Calculated properties

r2SCAN gives monoclinic LuAg(SO4)2 (P21/m) an electron DOS effective mass of 0.65 m_0, an effective density of states in the conduction band at 300 K of 1.3e+19 cm⁻³, an energy offset of the second conduction band from the first of 1.25 eV, an effective mass (holes) of 3.0 m_0, an effective hole mass for density of states calculations of 7.2 m_0 and an effective density of states for holes at T = 300 K of 4.9e+20 cm⁻³.
r2SCAN gives Tl4SrZn3F12 (Im-3m) an electron DOS effective mass of 0.56 m_0, an effective density of states in the conduction band at 300 K of 1e+19 cm⁻³, an energy offset of the second conduction band from the first of 0.15 eV, an effective mass (holes) of 3.4 m_0, an effective hole mass for density of states calculations of 12 m_0 and an effective density of states for holes at T = 300 K of 1.1e+21 cm⁻³.
r2SCAN+rVV10 predicts that rhombohedral CsTlAg2Br6 (R3) has an electron DOS effective mass of 0.45 m_0, an effective density of states in the conduction band at 300 K of 7.5e+18 cm⁻³, an energy offset of the second conduction band from the first of 2.42 eV, an effective mass (holes) of 1.4 m_0, an effective hole mass for density of states calculations of 4.3 m_0 and an effective density of states for holes at T = 300 K of 2.2e+20 cm⁻³.
r2SCAN+rVV10 predicts that monoclinic BaPbHgO2Br2 (Cm) has an electron DOS effective mass of 0.97 m_0, an effective density of states in the conduction band at 300 K of 2.4e+19 cm⁻³, an energy offset of the second conduction band from the first of 0.92 eV, an effective mass (holes) of 2.7 m_0, an effective hole mass for density of states calculations of 6.8 m_0 and an effective density of states for holes at T = 300 K of 4.5e+20 cm⁻³.
r2SCAN+rVV10 gives trigonal KTlNpCl6 (P-31c) an electron DOS effective mass of 17 m_0, an effective density of states in the conduction band at 300 K of 1.8e+21 cm⁻³, an energy distance to the next-lowest conduction band with the same spin orientation of 0.00 eV, a spin splitting between the conduction band edges of 0.50 eV, an effective mass (holes) of 10 m_0 and an effective hole mass for density of states calculations of 5.4 m_0.
r2SCAN+rVV10 gives monoclinic BiScSe3 (P21/m) an electron DOS effective mass of 1.3 m_0, an effective density of states in the conduction band at 300 K of 3.7e+19 cm⁻³, an energy offset of the second conduction band from the first of 0.38 eV, an effective mass (holes) of 0.56 m_0, an effective hole mass for density of states calculations of 1.2 m_0 and an effective density of states for holes at T = 300 K of 3.2e+19 cm⁻³.
r2SCAN+rVV10 predicts that Mg3SnSe4 (I-42m) has an electron DOS effective mass of 0.97 m_0, an effective density of states in the conduction band at 300 K of 2.4e+19 cm⁻³, an energy offset of the second conduction band from the first of 0.00 eV, an effective mass (holes) of 0.84 m_0, an effective hole mass for density of states calculations of 3.8 m_0 and an effective density of states for holes at T = 300 K of 1.9e+20 cm⁻³.
r2SCAN predicts that MgSnF4 (Cmc21) has an electron DOS effective mass of 1.3 m_0, an effective density of states in the conduction band at 300 K of 3.6e+19 cm⁻³, an energy offset of the second conduction band from the first of 0.00 eV, an effective mass (holes) of 4.9 m_0, an effective hole mass for density of states calculations of 14 m_0 and an effective density of states for holes at T = 300 K of 1.3e+21 cm⁻³.
r2SCAN predicts that Sn21O6(OH)14Cl16 (R32) has an electron DOS effective mass of 5.7 m_0, an effective density of states in the conduction band at 300 K of 3.4e+20 cm⁻³, an energy offset of the second conduction band from the first of 0.00 eV, an effective mass (holes) of 18 m_0, an effective hole mass for density of states calculations of 11 m_0 and an effective density of states for holes at T = 300 K of 8.9e+20 cm⁻³.
r2SCAN+U predicts that CsU(AsO4)2 (P-3m1) has an electron DOS effective mass of 5.6 m_0, an effective density of states in the conduction band at 300 K of 3.3e+20 cm⁻³, an energy distance to the next-lowest conduction band with the same spin orientation of 0.12 eV, an effective hole mass for density of states calculations of 27 m_0, an effective density of states for holes at T = 300 K of 3.5e+21 cm⁻³ and a separation of the two highest valence bands in the VBM spin channel of 0.36 eV.
r2SCAN+rVV10 predicts that monoclinic C7H10N2 (P21/c) has an electron DOS effective mass of 5.7 m_0, an effective density of states in the conduction band at 300 K of 3.4e+20 cm⁻³, an energy offset of the second conduction band from the first of 0.00 eV, an effective mass (holes) of 14 m_0, an effective hole mass for density of states calculations of 11 m_0 and an effective density of states for holes at T = 300 K of 9.5e+20 cm⁻³.
r2SCAN gives PbVTeO6 (P-31c) an electron DOS effective mass of 5.6 m_0, an effective density of states in the conduction band at 300 K of 3.4e+20 cm⁻³, an energy distance to the next-lowest conduction band with the same spin orientation of 0.00 eV, an effective mass (holes) of 8.0 m_0, an effective hole mass for density of states calculations of 13 m_0 and an effective density of states for holes at T = 300 K of 1.2e+21 cm⁻³.
r2SCAN+U+rVV10 predicts that tetragonal FePdBr4 (I-4) has an electron DOS effective mass of 4.1 m_0, an effective density of states in the conduction band at 300 K of 2.1e+20 cm⁻³, an energy distance to the next-lowest conduction band with the same spin orientation of 0.00 eV, an effective mass (holes) of 4.3 m_0, an effective hole mass for density of states calculations of 6.5 m_0 and an effective density of states for holes at T = 300 K of 4.2e+20 cm⁻³.
r2SCAN gives LaZnSbO (R-3m) an electron DOS effective mass of 0.93 m_0, an effective density of states in the conduction band at 300 K of 2.2e+19 cm⁻³, an energy offset of the second conduction band from the first of 0.48 eV, an effective mass (holes) of 0.41 m_0, an effective hole mass for density of states calculations of 1.0 m_0 and an effective density of states for holes at T = 300 K of 2.6e+19 cm⁻³.
r2SCAN+U+rVV10 gives CdI2-type vanadium diiodide an electron DOS effective mass of 8.8 m_0, an effective density of states in the conduction band at 300 K of 6.5e+20 cm⁻³, an energy distance to the next-lowest conduction band with the same spin orientation of 0.00 eV, an effective mass (holes) of 5.3 m_0, an effective hole mass for density of states calculations of 4.6 m_0 and an effective density of states for holes at T = 300 K of 2.4e+20 cm⁻³.
r2SCAN+rVV10 predicts that Cs2NaTl3Cl6 (C2/m) has an electron DOS effective mass of 0.54 m_0, an effective density of states in the conduction band at 300 K of 1e+19 cm⁻³, an energy offset of the second conduction band from the first of 0.84 eV, an effective mass (holes) of 3.3 m_0, an effective hole mass for density of states calculations of 6.4 m_0 and an effective density of states for holes at T = 300 K of 4e+20 cm⁻³.